Compound & Symmetry & Case & Theory & Remark & Result \\
\hline
Cu$_3$CsS$_2$ & P$\bar{3}$m1, trigonal & - & PBE & without LO-TO splitting & highest optical phonon frequency at Γ 414 cm^-1 \\
gallium antimonide & - & 2D sheet & PBE & without LO-TO splitting & highest optical phonon frequency at Γ 246 cm^-1 \\
AgCu3In2 & Amm2 & +2.4% biaxial strain in the (001) plane, other dimensions held & PW91 & - & computed electronic band gap 0.00 eV \\
SnGaFe$_6$ & P4/mmm, tetragonal & - & SevenNet-0 (machine-learned potential) & - & formation energy from the elements -0.10 eV/atom \\